Simulation summary

r2SCAN on HSE06 geometries run on Si, Ge–C defect pair (Ge(Si)–C(i)), charge -1, spin 1/2, about Cs symmetry, nucleus: Si with 4 Si at 2.37 to 2.44 Å, 3.37 Å from the atom with the most spin (remark: the isotropic part lacks core polarization) finished: Fermi-contact hyperfine coupling a for silicon-29 = -56.5 MHz, axial spin-dipolar term b of the ²⁹Si A-tensor (A∥ = a_iso + 2b) = 2.73 MHz